When As₃Ga₂In in Imm2 (+0.5% (010) biaxial strain) is calculated with DFT (PBE), the atomic volume is 25.9 Å³ per atom.
When AuScSe₂ in P3m1 is calculated with PW91 (remark: doubtful: it relaxed to a cell whose proportions differ from the given one's by over 8%), the atomic volume is 27.9 Å³ per atom.
When HfO₈Zr₃ in P4̄m2 is calculated with DFT (PBEsol), the atomic volume is 11.0 Å³ per atom.
We ran MACE-MPA-0 (machine-learned potential) on Hf3ZrO8 in Cmmm (at 2.5 GPa) and found that its atomic volume is 10.9 Å³ per atom.